First-principles data

monoclinic HfWTi2Si4 (space group Pm), +2% biaxial strain parallel to (010) by r2SCAN meta-GGA => atomic volume 15.3 Å³/atom